compound, space group, case, theory, remark, result
fcc Cu(111) / Ir2Si-terminated MnP-type IrSi(101) junction, -, "listed from the bottom up, matched at 10:2 surface cells, strained by up to 2.2%, each crystal's close-packed rows turned from the last one's by 7°", RPBE, the same calculation in r2SCAN missed its lab check; an idealized interface, "W_adh, IrSi on Cu 2.15 J m-2"
gas-phase dissociative electron attachment e⁻ + GaH3(NHMe2) → GaH3⁻ + HNMe2, -, -, CCSD(T)//ωB97X-D3(BJ), not checked against measurements, thermodynamic threshold energy at 0 K 0.81 eV
"amorphous multicomponent oxide with In, Ga and Zn cations in a mole ratio of 5:1:6", -, "O atom (bonded to 1 In, 1 Ga and 1 Zn; 2.75 Å from the defect) at interstitial H (charge +1; as a hydroxyl; nearest metals Zn at 2.5 Å, Zn at 2.6 Å, In at 2.6 Å, In at 2.6 Å and In at 2.8 Å)", DFT-r2SCAN, such values missed their lab check; a learned potential made the glass, ¹⁷O quadrupole coupling C_Q (eQV_zz/h) 4.04 MHz; asymmetry η_Q of the quadrupole coupling tensor 0.68
AbC AcB-stacked antiparallel bilayer HfS₂, -, "under a vertical pressure of 2 GPa, sites lettered from the bottom, anions in capitals", rev-vdW-DF2, not checked against measurements, "change in electrostatic potential from the bottom vacuum to the top vacuum 49.6 mV; rigid-layer shear mode frequency 18.4 cm⁻¹; layer-breathing phonon frequency with the layers treated as rigid 43.7 cm⁻¹; interlayer electrostatic potential difference (top minus bottom, averaged over each layer's atoms) 37.5 mV"
β-Si₃N₄(0001) surface with 6.0 NH₂ and 6.0 NH groups per nm², -, "Cl atom (in Cl4H2NSi2; bonded to Si; Cl-Si 2.05 Å; one of 3 alike) of the adsorbed product of the step N-Si(SiCl3)Cl2* + NH3 → N-Si(SiCl3)Cl(NH2)* + HCl (earlier: Si2Cl6 binds at N-H and loses Cl as HCl; SiCl3 = trichlorosilyl), coverage 0.67 per nm²", PBEsol ΔSCF on r2SCAN+rVV10 geometries, "its lab check passed, but had no case like this; the product may have lower forms", "E_B(Cl 2p3/2) (adsorbate-free surface E_vac = 0, calibrated to one experimental line) 204.25 eV"
two-atom system of uncharged Al and Ni in free space, -, "lowest electronic state found, relative to the separate atoms", scalar-relativistic CCSD(T), not checked against measurements, energy relative to the separated atoms at R = 0.2 Å 6965.2 eV; energy relative to the separated atoms at R = 0.25 Å 4443.3 eV; energy relative to the separated atoms at R = 0.3 Å 2902.0 eV; energy relative to the separated atoms at R = 0.35 Å 1956.9 eV; energy relative to the separated atoms at R = 0.4 Å 1366.6 eV; energy relative to the separated atoms at R = 0.45 Å 980.3 eV
the reaction SiBr3I* → SiBr3* + I* on Si-terminated tetragonal WSi2(112), -, -, harmonic transition-state theory on rev-vdW-DF2, this method missed its lab check on barriers; an adsorbate has partly split, log₁₀ of the forward rate constant k_f (s⁻¹) at 200 °C 8.6; log₁₀ of the forward rate constant k_f (s⁻¹) at 300 °C 9.3; log₁₀ of the forward rate constant k_f (s⁻¹) at 400 °C 9.7
Rh2Si, Pnma, "(100) top surface, current along [010], single crystal with fully diffuse surfaces", r2SCAN + a Boltzmann size-effect model, not checked against measurements; its bulk resistivity comes from a calculation that missed its lab check, 295 K resistivity of a 5 nm-thick film 82.9 uOhm cm; 295 K resistivity of a 10 nm-thick film 72.8 uOhm cm; 295 K resistivity of a 20 nm-thick film 67.9 uOhm cm
gas-phase ion-pair formation e⁻ + Se(OH)(OiPr) → Se(OiPr)⁺ + OH⁻ + e⁻, -, -, CCSD(T)//ωB97X-D3(BJ), not checked against measurements, thermodynamic threshold energy at 0 K 9.53 eV
non-crystalline InGaZnO₄ carrying 6.9 OH per nm² of surface, -, "surface O atom (bonded to H and In, and to Ga of the adsorbate; donating an H bond to O; 0.1 Å above the adsorbate-free surface's top heavy atom) beside reacted GaCl3 (split into Cl2Ga (on O) and Cl (on Zn)), coverage 0.86 per nm²", PBEsol ΔSCF on r2SCAN+rVV10 geometries, "its lab check passed, but had no case like this; one small patch, and a learned potential made the glass; the surface is metastable, as it has a lower form; other products may be lower", "E_B(O 1s) (adsorbate-free surface E_vac = 0, calibrated to one experimental line) 537.27 eV; oxygen 1s core-electron binding energy shift (ΔCEBE) from the same level in the substrate 2.62 eV"
skutterudite-type NiSb₃, -, r2SCAN structure, HSE06 + Boltzmann transport with a constant relaxation time, the same calculation in r2SCAN missed its lab check on Hall coefficients for a constant mean free path, weak-field ordinary Hall coefficient at 295 K -4.02 ×10⁻¹⁰ m³/C
H_i near the a-HfO₂/1L-MoS₂ interface, -, "5.4 Å into the amorphous HfO2 from interface 2, bonded to 1 O at charge +1, bonded to 3 Hf at charge -1", r2SCAN+rVV10, one site in one model; shallow levels aren't counted, stable charge state across the band gap of monolayer MoS₂ 1 e
gaseous AsCl, -, name: arsenic monochloride, r2SCAN-D4//ωB97X-D3(BJ), not checked against measurements, IE_v 9.14 eV; adiabatic IE 9.05 eV; vertical first electron affinity 1.10 eV; adiabatic electron affinity (AEA) 1.23 eV; vertical detachment energy of the anion 1.34 eV
gas-phase reaction AlH2(MeCp) → AlH(MeCp) + H, -, -, ωB97M(2)//PBE0-D3(BJ), not checked against measurements, enthalpy change for the reaction at 298 K 337.7 kJ/mol
reaction Ir(CH2CHCH2)3(g) + 21 O3(g) → Ir(s) + 9 CO2(g) + 9/2 H2(g) + 21 O2(g) + 3 H2O(g), -, -, r2SCAN+rVV10//rev-vdW-DF2, "this method missed its lab check, putting depositions too far uphill", "electronic contribution to the reaction energy -80.97 eV; free energy of reaction, ΔG_r, at 200 °C and a partial pressure of 1 bar for each gas -91.57 eV; free energy of reaction, ΔG_r, at 300 °C and a partial pressure of 1 bar for each gas -93.70 eV; free energy of reaction, ΔG_r, at 400 °C and a partial pressure of 1 bar for each gas -95.80 eV"
"amorphous multicomponent oxide with In, Ga and Zn cations in a mole ratio of 1:2:1", -, "Zn atom (bonded to 4 O; 3.98 Å from the defect) at interstitial H (charge +1; as a hydroxyl; nearest metals In at 2.7 Å, Ga at 2.9 Å, In at 2.9 Å, Ga at 3.2 Å and Ga at 3.3 Å)", DFT-r2SCAN, "such values missed their lab check; a learned potential made the glass; includes a lasting rearrangement of the glass; the sign means little, as η is near 1", ⁶⁷Zn C_Q 13.1 MHz; asymmetry η_Q of the quadrupole coupling tensor 0.91
rutile TiO2 with 1 Ba for Ti and 2 F for O in 8 formula units, -, "lowest arrangement found, stress-free, space group Imm2, the ideal rutile cell's axes a ≤ b, single domain at 0 K and fixed strain", DFT (LDA), the same calculation in r2SCAN+rVV10 missed its lab check; the rutile cell is partly reconstructed; undoped rutile TiO2 comes out much too soft, orientationally averaged static dielectric constant 28.4; zero-frequency relative permittivity along a 29.2; b-axis static dielectric constant 29.2; c-axis static dielectric constant 26.7
"AlCl₃ bound to hydroxylated monoclinic HfO₂(001), areal density of bridging OH 7.6/nm²", -, "coverage 0.95 per nm², intact", r2SCAN+rVV10, "not checked against measurements; counts from the monomer, though the vapour can be largely dimers; at best metastable, as a reacted form is lower in r2SCAN+rVV10", "adsorption energy, defined as E(adsorbate/surface) − E(surface) − E(free adsorbate) -2.82 eV"
reactant complex of the gas-phase reaction Al(CH3CH(CH3)O)(CH3)2 + SiF(OSiH3)3 → Al(CH3)2F + Si(OSiH3)3(OCH(CH3)2), -, singlet; second reactant: a molecular model of a fluoride; surface modeled: silica, ωB97X-D3(BJ), -, interatomic distance R(Al-O) for the bond cleaved during the reaction 1.88 Å; Mayer bond order of the Al–O bond broken in the reaction 0.55; interatomic distance R(Si-F) for the bond cleaved during the reaction 1.67 Å; Mayer bond order of the Si–F bond broken in the reaction 0.97; r_Al–F (bond formed during the reaction) 4.14 Å; Mayer bond order of the Al–F bond formed in the reaction 0.00
tetragonal ZrO₂ in P42/nmc with Al at 6.25% and Gd at 6.25% of the cation sites and O vacancies at 3.12% of the O sites for charge neutrality, -, "stress-free, one quasi-random Zr28Al2Gd2O62 cell", r2SCAN+rVV10, -, effective CN of O 3.2; average length of bonds to O 2.128 Å
IrSi, Pnma, "randomly placed Ir vacancies, 12.0 per 100 lattice sites, or 24% of the Ir sites, atoms at rest, averaged over directions", PBEsol + Kubo-Greenwood, "not checked against measurements; over 15% unsure, as the sampled cells differ; the true value may be far higher, owing to localization; part may come from the host's own distortion; a cell changed shape, which a film might not allow", residual resistivity ρ_0 556 uOhm cm; concentration-normalised residual resistivity of the defects 46 μΩ cm per % of sites
gas-phase reaction SnBr4 + HF → SnFBr3 + HBr, -, -, transition-state theory on PBE0-D3(BJ), not checked against measurements; the barrier from the reactants' complex may be much higher, log10 of the rate per molecule in s⁻¹ at a co-reactant partial pressure of 100 Pa and 200 °C -4.5; log10 of the rate per molecule in s⁻¹ at a co-reactant partial pressure of 100 Pa and 300 °C -3.1; log10 of the rate per molecule in s⁻¹ at a co-reactant partial pressure of 100 Pa and 400 °C -2.1
gas-phase protolytic ligand exchange between TaCl₅ and CH₃CH(CH₃)OH forming Ta(CH₃CH(CH₃)O)Cl₄ and HCl, -, -, PW6B95-D3(BJ)//ωB97X-D3(BJ), the same calculation in ωB97M-V missed its lab check on transition metals' reaction enthalpies, molar reaction enthalpy Δ_rH at T = 298 K -38.6 kJ/mol
SiO₂/4H-SiC(112̄0) interface, -, "C vacancy (charge 0; 3.8 Å into the 4H-SiC from the interface; nearest its centre are Si at 1.8 Å, Si at 1.8 Å and Si at 1.8 Å) in a stack", PBEsol on HSE06 geometries, atoms' shifts narrowly missed their lab check; one small model of the interface, "initial-state C 1s BE shift due to the defect for the atom with the lower of 2 distinct values 3.1 Å from its center -0.11 eV; initial-state contribution to the defect-induced C 1s binding-energy shift ΔE_B, averaged over 4 atoms 3.1 Å from the defect center (algebraically higher of 2 distinct shifts at that distance) -0.04 eV; initial-state C 1s BE shift due to the defect for the atom with the lower of 2 distinct values 3.2 Å from its center -0.19 eV; defect-induced initial-state C 1s binding-energy shift for one atom 3.2 Å from the defect center (higher-valued of 2 site types at that distance) -0.10 eV; initial-state contribution to the defect-induced Si 2p binding-energy shift of an atom 3.5 Å from the defect's center 0.01 eV"